- orthorhombic BaSrScWO₅N (No. 44), (100) slab: r²SCAN surface energy σ 1.37 J m-2
- orthorhombic CsAuTe (No. 51), (001) slab: r²SCAN surface energy σ 0.10 J m-2
- cubic Na₃Ca₂Th₃F₁₈ (No. 217), (310) slab: r²SCAN+rVV10 (remark: perhaps lowered by a distortion) surface energy σ 0.80 J m-2
- triclinic BePtBr₆ (No. 2), (010) slab: r²SCAN surface energy σ 0.05 J m-2